## SnZn2PAs (P4mm)
PBE results
E_f: 0.02 eV atom⁻¹

## PdPt6Li (P4/mmm)
PBEsol results
E_f: -0.21 eV atom⁻¹

## AlScO3 (R-3c)
PBE results
E_f: -3.18 eV atom⁻¹

## CdMgSSe (R3m)
revPBE results
E_f: -0.84 eV atom⁻¹

## SnSi3Ge4 (Pmm2)
r2SCAN results
E_f: 0.05 eV atom⁻¹

## cristobalite-type BPO4
LDA results
E_f: -2.57 eV atom⁻¹

## cubic perovskite ZrPbO3, input space group Pmmm, No. 47
PBEsol results
E_f: -2.54 eV atom⁻¹

## Al2NP (P3m1)
PBEsol results
E_f: -0.71 eV atom⁻¹

## Bi2GaIn (R-3m)
LAK results
remark: doubtful: it includes the strain energy of another functional's geometry
E_f: 0.21 eV atom⁻¹

## Al2Zn2Cs (I4/mmm)
r2SCAN+D3(BJ) results
remark: doubtful: it includes the strain energy of another functional's geometry
E_f: 0.28 eV atom⁻¹

## HfNb3O8 (I-42m)
PBE results
E_f: -2.61 eV atom⁻¹

## NiVSi (Pnma)
PBE results
E_f: -0.59 eV atom⁻¹